Calculated properties

Pd4InGaAl4 (C2/m) ([001] axis strained uniaxially by -3%) was studied in SOGGA, where its calculated bandgap equals 0.0 eV.
Pb2PtSeS2 (C2/c) was studied in vdW-DF-cx, where its calculated bandgap equals 0.0 eV.
Within HSE06, MgHfZn2 (Fm-3m) is found to have a calculated bandgap of 0.0 eV.
Within HISS, Ag2CuAsTe4 (I-4) (remark: doubtful) is found to have a calculated bandgap of 0.6 eV.
CuAgGa2Se4 (I-4) was studied in HSE06, where its calculated bandgap equals 1.3 eV.
ZrAl7 (Fm-3m) was studied in HSE06, where its calculated bandgap equals 0.0 eV.
GeSi7 (I-42m) was studied in HSE06, where its calculated bandgap equals 1.1 eV.
CsInBr3 (Imm2) (-4.5% biaxial strain in the (001) plane, other dimensions held) was studied in PBEsol+D3(BJ), where its calculated bandgap equals 2.5 eV.
pyrochlore Lu2Ti2O7 (Fd-3m) was studied in DD-RSH-CAM, where its calculated bandgap equals 5.5 eV.
Within SCAN+rVV10, CsRbCa2Sb2 (P4mm) is found to have a calculated bandgap of 2.0 eV.
La4Sc2O9 (P3m1) was studied in r2SCANh, where its calculated bandgap equals 4.4 eV.
Within HSE06, Ga2Al3As5 (C2) is found to have a calculated bandgap of 2.1 eV.